Computed values

Task: estimate the HISS result for CaZnGa2Al (space group No. 119) (ε_biax = -1.5% in the (001) plane).
Answer: frequency of the lowest Γ-point optical mode (negative values denote imaginary frequencies) 102.9 cm-1

Task: estimate the DFT-HSE06 result for double perovskite Ba2YSbO6 (space group No. 225).
Answer: ΔE_f -2.82 eV/atom

Task: estimate the DFT-PBEsol result for Ga (space group No. 63).
Answer: frequency of the lowest Γ-point optical mode (negative values denote imaginary frequencies) 53.70 cm-1

Task: estimate the SevenNet-0 (machine-learned potential) result for Ti5SiMo2Ru4 (space group No. 139).
Answer: ΔE_f -0.65 eV/atom

Q: What does DFT-r2SCAN give for ZrZnNi4 (space group F-43m) (at 2.5 GPa)?
A: The atomic volume is 12.4 Å³/atom.

Q: What does DFT-PBEsol give for PdAu2Sn4 (space group No. 166) (+1% [0001] uniaxial strain) (remark: without LO-TO splitting)?
A: The maximum zone-center phonon frequency (no LO-TO splitting) is 175 cm-1.

Measurements on LiZnAs (zincblende, F-43m) at ambient pressure find a density of 4.58 g/cm³. Measurements on LiZnAs (C1, F-43m) at ambient pressure find a = 5.94 Å.
Task: estimate the DFT-r2SCAN result for half-Heusler LiZnAs (space group No. 216) (at 6 GPa).
Answer: a-axis length 5.745 angstrom, density 5.159 g/cm3, average nearest-neighbor distance 2.488 angstrom, shortest Li–neighbor distance in the first coordination shell 2.488 angstrom, longest center-to-vertex distance in the Li coordination polyhedron 2.488 angstrom and volume change -7.961 %

Q: What does MACE-MPA-0+D3(BJ) (machine-learned potential) give for RbCdSb (space group No. 194) (remark: without LO-TO splitting)?
A: The maximum zone-center phonon frequency (no LO-TO splitting) is 161 cm-1.

Task: estimate the DFT-r2SCAN result for CaMn2As2 (space group No. 164) (remark: not the ground state).
Answer: atomic volume 22.5 Å³/atom

Task: estimate the OFR2 result for RbTe (space group Pbam).
Answer: atomic volume 38.1 Å³/atom

Task: estimate the DFT-PBEsol result for In4As3Sb (space group No. 160) (ε_biax = -1.5% in the (0001) plane).
Answer: frequency of the lowest Γ-point optical mode (negative values denote imaginary frequencies) 28.48 cm-1

Q: What does non-SCC DFTB (tight binding) give for orthorhombic tridymite (SiO2) (space group No. 20) (ε_biax = +1% in the (100) plane)?
A: The strain-induced change in total energy is 0.856 meV atom⁻¹ and the direction-averaged in-plane stress σ_ip (positive for tension) is 0.968 GPa.